HSE06 predicts that Ag2Al2Te3S(11-1) surface [C2] (top layer S, then AgAlTe, from the bulk band edges) has an electron affinity (EA) of 3.82 eV.

HSE06 gives Sr2Ti6O13(001) surface [C2/m] (top layer O, then Ti (out of SrTi) and O, from the bulk band edges) an electron affinity (EA) of 1.94 eV.

HSE06 gives the (110) surface of Rb2MnTe2 [Ibam] (ending in Rb over Te, from the bulk band edges) an electron affinity (EA) of 0.37 eV.

r2SCAN predicts that the (101) surface of CuRuF7 [Imma] (ending in F over Cu, from the bulk band edges) has an electron affinity (EA) of 7.75 eV.

r2SCAN predicts that the (10-10) surface of Ba2Zn2O2TeSe [P3m1] (ending in half a plane of Zn2O2 over BaTe, from the bulk band edges) has an electron affinity (EA) of 2.83 eV.

HSE06 gives cupric triflate(100) surface [P-1] (top layer CS, then OF, from the bulk band edges) an electron affinity (EA) of 4.25 eV.

HSE06 predicts that the (100) surface of GdGaO3 [Pnma] (ending in 2 O over Gd, from the bulk band edges) has an electron affinity (EA) of 1.98 eV.

r2SCAN gives Ca2Si5N8(110) surface [Cc] (top layer SiN (out of SiN2), then N, from the bulk band edges) an electron affinity (EA) of 1.69 eV.

r2SCAN predicts that the (001) face of In2O(PO4) [P-1] (top layer O, then In, from the bulk band edges) has an electron affinity (EA) of 3.73 eV.

r2SCAN gives Hg2SnSiP4(001) surface [I-4] (top layer half a layer of P, then HgSi, from the bulk band edges) an electron affinity (EA) of 4.70 eV.

HSE06 gives lanthanum metaborate(10-1) surface [C2/c] (top layer 2 O, then B, from the bulk band edges) an electron affinity (EA) of 0.34 eV.

HSE06 gives the (100) surface of Cu2ZrTe2S [C2/m] (ending in Cu over TeS, from the bulk band edges) an electron affinity (EA) of 3.97 eV.

r2SCAN predicts that potassium selenate tellurate(111) surface [C2/c] (top layer KH2, then K, from the bulk band edges) has an electron affinity (EA) of 2.21 eV.

r2SCAN gives alpha-caesium pentaborate(001) surface (top layer half a layer of O, then 2 O, half a layer of B, B, half a layer of B, half a layer of O and O, from the bulk band edges) an electron affinity (EA) of 2.12 eV.

HSE06 predicts that the (011) surface of K2PdS2 [Immm] (ending in K over S, from the bulk band edges) has an electron affinity (EA) of 1.86 eV.

r2SCAN gives LuBiO3(001) surface [Pnma] (top layer 2 O, then O, from the bulk band edges) an electron affinity (EA) of 1.70 eV.

HSE06 gives K2NdP2S7(001) surface [P2_1/c] (top layer S, then S and K, from the bulk band edges) (remark: 4f levels left out) an electron affinity (EA) of 3.39 eV.

r2SCAN gives high-temperature Ru2Ge3(100) surface (top layer Ge, then 2 Ru, from the bulk band edges) an electron affinity (EA) of 4.12 eV.

HSE06 gives AgRuO3(01-12) surface [R-3] (top layer O, then O, from the bulk band edges) an electron affinity (EA) of 5.49 eV.

HSE06 predicts that TiTaO4(100) surface [I4_1md] (top layer O, then TiTaO2, from the bulk band edges) has an electron affinity (EA) of 3.88 eV.

r2SCAN+U predicts that SrV4O9(001) surface [P4/n] (top layer Sr, then 4 O and 4 V, from the bulk band edges) has an electron affinity (EA) of 1.30 eV.

HSE06 gives Sr2ScAlSe5(010) surface [Cmc2_1] (top layer half a layer of Se, then Se, from the bulk band edges) an electron affinity (EA) of 4.18 eV.

HSE06 gives the (010) surface of CsP7 [Pbcm] (ending in P over 2 P, from the bulk band edges) an electron affinity (EA) of 3.15 eV.

r2SCAN predicts that the (101) face of NaUO2(BO3) [Pbcm] (top layer 2 O (out of NaO3), then O (out of OB), B (out of OB), NaO (out of NaO3) and U, from the bulk band edges) has an electron affinity (EA) of 4.97 eV.